First-principles data

Q: What does PBEsol give for a (10-11)-oriented surface of Fe<sub>2</sub>O<sub>3</sub> in R-3c, No. 167 (d<sub>slab</sub> = 7.8 Å)?
A: The spin polarization around the Fermi energy is -55.18 %.

Q: What does HSE06 give for wurtzite GaN in P6<sub>3</sub>mc, No. 186 (at a (0001) biaxial strain of +2%)?
A: The calculated maximum bandgap in the neighbourhood of the Fermi energy is 2.943 eV and the calculated gap between the highest occupied and lowest unoccupied levels is 2.943 eV.
In the lab, unstrained GaN (wurtzite, P63mc) shows a band gap of 3.5 eV (300 K).

Q: What does PET-OMAD-S (machine-learned potential) give for Cd<sub>4</sub>ZnSe<sub>4</sub>S in Cm, No. 8?
A: The formation energy from the elements is -0.59 eV atom⁻¹.

Task: estimate the PBE+D3(BJ) result for a two-dimensional (2D) nanosheet of ordered SnS<sub>1.25</sub>Se<sub>0.75</sub> in Cm, No. 8 (N = 2 layers).
Answer: energy of cleavage 0.35 J m⁻²

Q: What does WC give for VCo<sub>2</sub>Sn in Fm-3m, No. 225?
A: The magnetization M is 0.73 μB per atom.
In experiments on it, the saturation moment per atom is 0.302 μB (L2_1 Heusler).

Q: What does optB86b-vdW give for HfTa<sub>2</sub>Ge<sub>2</sub>Si<sub>4</sub> in C222, No. 21 (remark: doubtful: it includes the strain energy of another functional's geometry)?
A: The formation energy from the elements is -0.42 eV atom⁻¹.

Task: estimate the rev-vdW-DF2 result for Mo substituting for W (site 2 of 2) in NbW2ReS8 in Pmm2 (1 in 4).
Answer: substitution energy -0.23 eV

Task: estimate the PBE+D3(BJ) result for neutral antisite Mo on the W sublattice in WMoS<sub>2</sub>Te<sub>2</sub> in P3m1, No. 156 (24-atom cell, chemical potentials of the pure elements).
Answer: defect formation enthalpy ΔH<sub>f</sub> -0.43 eV

Q: What does r2SCAN give for a (110)-oriented surface of cubic Cs<sub>3</sub>AlF<sub>6</sub> in Fm-3m, No. 225 (d<sub>slab</sub> = 9.8 Å)?
A: The ionization potential (IP) is 6.96 eV.

Q: What does PBE give for the (110) surface of BC2N in P2221 (7.7 Å film) (remark: doubtful: it includes the strain energy of another functional's geometry)?
A: The surface energy γ is 2.87 J m⁻².

Task: estimate the PBE result for a Li dopant on a Cd site in CdAl<sub>2</sub>O<sub>4</sub> in I4<sub>1</sub>/amd, No. 141 (substituted fraction x = 1/4) (remark: doubtful: the moment doesn't fit the electron count, so bands are partly filled on this k-mesh).
Answer: net μ<sub>spin</sub> per cell 0.626 μB and largest on-site spin moment 0.047 μB

Task: estimate the PBEsol result for a B dopant on a Ge site in Si<sub>4</sub>GeC<sub>3</sub> in P-43m, No. 215 (substituted fraction x = 1/4).
Answer: substitution energy -1.97 eV

Q: What does WC give for a (010)-oriented surface of NiAl<sub>3</sub> in C2/m, No. 12 (d<sub>slab</sub> = 8.3 Å)?
A: The E<sub>vac</sub> − E<sub>F</sub> is 4.11 eV.

Task: estimate the PBE+D3(BJ) result for a two-dimensional (2D) nanosheet of 2H-TaS<sub>2</sub> in P6<sub>3</sub>/mmc, No. 194 (N = 2 layers).
Answer: energy of cleavage 0.55 J m⁻²

Task: estimate the PBEsol result for a (001)-oriented surface of NaLaO<sub>2</sub> in I4<sub>1</sub>/amd, No. 141 (d<sub>slab</sub> = 8.5 Å).
Answer: calculated bandgap energy 2.11 eV

Q: What does MACE-MPA-0 (machine-learned potential) give for a neutral Mg vacancy in InGaMgO4 in R3m (28-atom cell, from the pure elements)?
A: The defect formation enthalpy ΔH<sub>f</sub> is 8.14 eV.

Task: estimate the PBE result for a (10-10)-oriented surface of RhCo in P6<sub>3</sub>/mmc, No. 194 (d<sub>slab</sub> = 4.6 Å).
Answer: calculated bandgap energy 0.00 eV

Q: What does PBE+rVV10L give for ordered HfSe<sub>1.5</sub>S<sub>0.5</sub> in Cm, No. 8 (remark: doubtful)?
A: The electron effective mass is 0.42 m_0.

Q: What does PBEsol give for RuCo<sub>6</sub> in C2/m, No. 12?
A: The magnetization M is 1.15 μB per atom.

Q: What does PBE give for a (010)-oriented surface of B<sub>2</sub>NAs in Cm, No. 8 (d<sub>slab</sub> = 4.2 Å)?
A: The surface energy γ is 0.38 J m⁻².

Q: What does LDA give for a (010)-oriented surface of CsInTe<sub>3</sub> in P2<sub>1</sub>/c, No. 14 (d<sub>slab</sub> = 6.6 Å) (remark: doubtful: it includes the strain energy of another functional's geometry)?
A: The surface energy γ is 0.18 J m⁻².

Task: estimate the PET-OMAD-S (machine-learned potential) result for a neutral Ga-on-Al antisite in Ga2AlAs3 in Imm2 (30-atom cell, from the pure elements).
Answer: defect formation enthalpy ΔH<sub>f</sub> 0.22 eV

Task: estimate the BLYP result for a two-dimensional (2D) nanosheet of HfZrSeS<sub>3</sub> (remark: doubtful: it includes the strain energy of another functional's geometry).
Answer: ΔE<sub>mix</sub> vs. isostructural 2D HfZrSe<sub>4</sub> and 2D HfZrS<sub>4</sub> 1.824 meV atom⁻¹

Q: What does LDA give for In<sub>2</sub>AlGaO<sub>6</sub> in R3, No. 146?
A: The formation energy referenced to the R32 phases of InGaO<sub>3</sub> and InAlO<sub>3</sub> is -1.627 meV atom⁻¹.